Simulation summary

Crystal; Functional; Valence-band edge of the film above that of the substrate [eV]; Conduction-band edge of the film above that of the substrate [eV]
La2Hf2O7(110) [Fd-3m] deposited on CuAlS2(110) [I-42d]; r²SCAN+rVV10 with HSE06 band edges; -1.51; 1.25